formula	symmetry	system	functional	remark	surface energy per unit area [J m-2]
tetragonal Al₂PtRh (110) surface	#123	4.4 Å film	PBEsol	doubtful: it includes the strain energy of another functional's geometry	1.64